{"formula": "Cs2TiPS", "sg": "P2/m", "xc": "PBEsol", "electronic density of states near the Fermi level (within about 0.4 eV) [states/eV per atom]": 0.681, "spin polarization near the Fermi level [%]": 48.41, "maximum site-projected spin moment [μB]": 1.359}